With HSE06 on r2SCAN geometries, we obtain for an O atom (bonded to 4 Zn; 3.11 Å from the defect) at an O vacancy holding one H (charge +1; as H on metal; the missing O was bonded to 4 Zn; nearest metals Zn at 1.7 Å, Zn at 2.0 Å, Zn at 2.2 Å, Zn at 2.7 Å and Zn at 3.2 Å) in amorphous Ga-Zn-O with Ga:Zn = 1:2 (remark: such values missed their lab check; a learned potential made the glass) a ¹⁷O quadrupolar coupling constant C_Q of -2.39 MHz.

With DFT (r2SCAN), we obtain for an O atom (bonded to 4 Zn; 3.02 Å from the defect) at an O vacancy with two H 4.3 Å away (charge 0; as two H on metals; the missing O was bonded to 4 In; the metals nearest to the vacant site are In at 2.2 Å, In at 2.7 Å, In at 2.7 Å, In at 2.9 Å and Zn at 3.0 Å) in amorphous In-Zn-O with In:Zn = 1:2 (remark: such values missed their lab check; a learned potential made the glass; includes a lasting rearrangement of the glass) a ¹⁷O quadrupolar coupling constant C_Q of 2.66 MHz and an EFG asymmetry parameter η of 0.47.

With DFT (r2SCAN), we obtain for an O atom (bonded to 2 Ga and 1 Zn; 3.02 Å from the defect) at an O vacancy holding one H (charge -1; as H on metal; the missing O was bonded to 2 Ga and 1 Zn; nearest metals Ga at 1.6 Å, Zn at 1.8 Å, Ga at 3.1 Å, Zn at 3.4 Å and Ga at 3.5 Å) in amorphous Ga-Zn-O with Ga:Zn = 2:1 (remark: such values missed their lab check; a learned potential made the glass; metals trap two of the electrons) a ¹⁷O quadrupolar coupling constant C_Q of 2.86 MHz and an EFG asymmetry parameter η of 0.89.

With HSE06 on r2SCAN geometries, we obtain for an O atom (bonded to 4 Zn; 3.41 Å from the defect) at interstitial H (charge +1; as a hydroxyl; nearest metals Zn at 2.4 Å, Zn at 2.4 Å, Zn at 2.6 Å, Zn at 2.6 Å and In at 2.7 Å) in amorphous In-Zn-O with In:Zn = 1:5 (remark: such values missed their lab check; a learned potential made the glass; the sign means little, as η is near 1) a ¹⁷O quadrupolar coupling constant C_Q of -1.63 MHz.